Calculated properties

Nb$_2$WB$_6$ (space group R-3m) was studied in RPA@r2SCAN, where its E$_{mix}$ (ref. NbB$_2$ and WB$_2$, both P6/mmm) equals -0.742 meV atom⁻¹.